1. BaZrN2 (P4/nmm): the study of doping limits (r2SCAN, against HSE06's band edges) n-type doping limit below the conduction band minimum -0.97 eV, p-type pinning level E_pin − E_VBM 0.44 eV
2. Mg8ZnN6 (C2/m): the study of doping limits (r2SCAN, against HSE06's band edges) n-type doping limit below the conduction band minimum 0.23 eV
3. lanthanum tungsten nitride (LaWN3) (R3c): the study of doping limits (r2SCAN, against HSE06's band edges) n-type doping limit below the conduction band minimum -0.439 eV
4. Bi3SbTe6 (R-3m): the study of doping limits (r2SCAN+rVV10, against HSE06's band edges) n-type doping limit below the conduction band minimum 0.00 eV, p-type pinning level E_pin − E_VBM -0.26 eV
5. CsCuO2 (Cmcm): the study of doping limits (r2SCAN, against HSE06's band edges) n-type doping limit below the conduction band minimum -0.60 eV, p-type pinning level E_pin − E_VBM 1.22 eV
6. La3NbO7 (Cmcm): the study of doping limits (r2SCAN, against HSE06's band edges) n-type doping limit below the conduction band minimum 0.08 eV, p-type pinning level E_pin − E_VBM 1.47 eV
7. MgHgZn2S4 (I-42m): the study of doping limits (r2SCAN, against HSE06's band edges) n-type doping limit below the conduction band minimum 0.29 eV, p-type pinning level E_pin − E_VBM 0.14 eV
8. ScInS2 (P63/mmc): the study of doping limits (r2SCAN, against HSE06's band edges) n-type doping limit below the conduction band minimum 0.59 eV, p-type pinning level E_pin − E_VBM -0.08 eV
9. K2HgSnTe4 (I-42m): the study of doping limits (r2SCAN+rVV10, against HSE06's band edges) n-type doping limit below the conduction band minimum -0.49 eV, p-type pinning level E_pin − E_VBM 0.25 eV
10. PbGeS2 (Pmc21): the study of doping limits (r2SCAN+rVV10, against HSE06's band edges) n-type doping limit below the conduction band minimum 0.339 eV
11. Ca2(CN2)F2 (P-3m1): the study of doping limits (r2SCAN, against HSE06's band edges) n-type doping limit below the conduction band minimum 0.43 eV, p-type pinning level E_pin − E_VBM 2.30 eV
12. AgHgVO4 (C2): the study of doping limits (r2SCAN, against HSE06's band edges) n-type doping limit below the conduction band minimum 1.42 eV